Simulation summary

- MoReS4 (P-3m1), external pressure of 2 GPa: PBE+D3(BJ) dilatation ΔV/V -3.351 %
- Si6C5Ge (P3m1), at 1.5 GPa: rev-vdW-DF2 dilatation ΔV/V -1.168 %
- LaSi2TaO8 (I-4m2), at 5 GPa: DFT-PBEsol dilatation ΔV/V -2.432 %
- In2SSe2 (P3m1), external pressure of 1.5 GPa: PBE+D3(BJ) dilatation ΔV/V -3.667 %
- CeO (R3m), external pressure of 9 GPa: DFT-PBEsol (remark: not the ground state) dilatation ΔV/V -7.954 %
- In2STe (R-3m), external pressure of 0.5 GPa: DFT-PBEsol dilatation ΔV/V -0.859 %
- N2TiZr (P4/mmm), external pressure of 4 GPa: DFT-PBE dilatation ΔV/V -1.506 %
- MoReSe4 (P-6m2), external pressure of 6 GPa: r2SCAN+D3(BJ) dilatation ΔV/V -9.823 %
- CoPd (R-3m), external pressure of 4.5 GPa: DFT-PBEsol dilatation ΔV/V -1.981 %
- ScInN2 (R-3m), at 2 GPa: DFT-PBEsol dilatation ΔV/V -0.994 %
- Ga2LaO6Y (P4/mmm), external pressure of 12 GPa: DFT-PBE dilatation ΔV/V -5.718 %
- Nb2Se5 (I4/mmm), external pressure of 3 GPa: DFT-PBE dilatation ΔV/V -7.663 %
- GaAlBN3 (P3m1), at 6 GPa: DFT-r2SCAN dilatation ΔV/V -2.448 %
- Pb6S7Sn (R-3m), external pressure of 4.5 GPa: DFT-PBE dilatation ΔV/V -7.049 %
- Al4Ba (I4/mmm), external pressure of 2 GPa: DFT-r2SCAN dilatation ΔV/V -3.388 %
- Ga2InO6Sc (P3m1), external pressure of 6 GPa: DFT-PBEsol dilatation ΔV/V -3.103 %
- PbHfO2S (P4/mmm), at 6 GPa: DFT-PBE dilatation ΔV/V -4.741 %
- AsSSbTe2 (R3m), external pressure of 4 GPa: PBE+D3(BJ) dilatation ΔV/V -7.144 %
- AgBSi (P6_3/mmc), external pressure of 5 GPa: DFT-PBEsol dilatation ΔV/V -4.042 %
- Al3B2N6Sc (P3m1), external pressure of 16 GPa: DFT-PBE dilatation ΔV/V -6.807 %
- MoO6W (P4/mmm), external pressure of 2.5 GPa: DFT-r2SCAN dilatation ΔV/V -1.006 %
- C5TiW3Zr (R3m), external pressure of 3 GPa: DFT-PBEsol dilatation ΔV/V -0.884 %
- GeNb2Si5V (I4mm), external pressure of 3 GPa: DFT-PBE dilatation ΔV/V -1.771 %
- N2WZr (P4/mmm), external pressure of 4.5 GPa: DFT-PBEsol dilatation ΔV/V -1.346 %
- BrKNi2P (I4mm), external pressure of 4 GPa: DFT-PBE dilatation ΔV/V -7.878 %
- Al3Ga4InSb8 (R3m), external pressure of 1 GPa: DFT-PBEsol dilatation ΔV/V -1.861 %
- AlB5N6 (P-62m), external pressure of 0.5 GPa: PBE+D3(BJ) dilatation ΔV/V -1.553 %
- FeMnNi6 (P4/mmm), external pressure of 2.5 GPa: DFT-PBEsol dilatation ΔV/V -1.152 %
- vysotskite (PdS) (P42/m), at 6 GPa: DFT-r2SCAN dilatation ΔV/V -4.201 %
- NbO6Pb2Ti (P4/mmm), external pressure of 15 GPa: DFT-PBE dilatation ΔV/V -7.126 %
- Ca2O6SnTi (P4/mmm), external pressure of 3 GPa: DFT-r2SCAN dilatation ΔV/V -1.579 %
- C2MoTa (R-3m), external pressure of 3 GPa: DFT-PBE dilatation ΔV/V -0.898 %